[RS-DDH+SOC] rhombohedral Cd3GeI8 [#166]: calculated band gap = 2.73 eV
[DFT-LDA] rhombohedral YAgOS [#166], constrained to the YAgOSe lattice: calculated band gap = 0.65 eV
[HSE06 hybrid DFT] monoclinic RbLiZnS2 [#15]: calculated band gap = 3.82 eV
[mBJ] cubic Mg2Si: calculated band gap = 0.59 eV [expt.: band gap = 0.77 eV (antifluorite, 0 K)]